compound & space group & case & functional & remark & result \\
\hline
Zr$_2$HfN & C2, monoclinic & [100] axis strained by +1%, remaining dimensions unchanged & DFT (PBEsol) & - & lowest q = 0 optical phonon frequency ν$_{opt}$ (minus sign if imaginary) 86.54 cm-1 \\
Al$_3$PAs$_2$ & I$\bar{4}$m2, tetragonal & under 3 GPa pressure & DFT (PBEsol) & - & lowest q = 0 optical phonon frequency ν$_{opt}$ (minus sign if imaginary) 83.30 cm-1; average lattice thermal conductivity at 300 K 43.40 W/m-K; lattice thermal conductivity perpendicular to the c axis at 300 K 46.55 W/m-K; average lattice thermal conductivity of the isotopically pure crystal at 300 K 43.40 W/m-K \\
In$_5$Au & P4/mmm, tetragonal & - & PET-OMAD-S (machine-learned potential) & - & lowest q = 0 optical phonon frequency ν$_{opt}$ (minus sign if imaginary) 15.88 cm-1 \\
WCu2Ni & Pmmm & - & PET-OMat-S (machine-learned potential) & - & lowest q = 0 optical phonon frequency ν$_{opt}$ (minus sign if imaginary) 77.33 cm-1 \\
InAgZr$_6$ & Pm$\bar{3}$, cubic & - & DFT (PBEsol) & - & lowest q = 0 optical phonon frequency ν$_{opt}$ (minus sign if imaginary) 101.5 cm-1; EPC constant λ 0.464; electron mean free path at 300 K 5.160 nm \\
Al$_4$N$_3$Sb & Pm, monoclinic & - & DFT (PBEsol) & - & lowest q = 0 optical phonon frequency ν$_{opt}$ (minus sign if imaginary) 89.76 cm-1 \\
In5Ga2P3Sb4 & R3m & - & PET-MAD-S 1.6 (machine-learned potential) & metallic, and in good metals electrons carry most of the heat; the lattice part leaves out scattering by electrons, so may be too high & lowest q = 0 optical phonon frequency ν$_{opt}$ (minus sign if imaginary) 23.65 cm-1; average lattice thermal conductivity at 300 K 5.492 W/m-K; lattice thermal conductivity perpendicular to the c axis at 300 K 5.747 W/m-K; phonon thermal conductivity along the c-axis at 300 K 4.984 W/m-K; average lattice thermal conductivity of the isotopically pure crystal at 300 K 5.512 W/m-K \\
Ga$_2$AgLiTe$_4$ & I$\bar{4}$, tetragonal & uniaxial strain ∥ [110]: +3.6% & HSE06 hybrid DFT & - & lowest q = 0 optical phonon frequency ν$_{opt}$ (minus sign if imaginary) 39.06 cm-1 \\